| Compound | Case | Theory | Remark | Charge state stable for all Fermi levels in the Si band gap [e] |
|---|---|---|---|---|
| regular Si atom (as a self-trapping site) near the interface of SiO2 on Si(001) (model 2) | 2.2 Å into the amorphous SiO2 from interface 2, at a site bonded to 4 O | TASK | one site in one model; shallow levels aren't counted | 0.00 |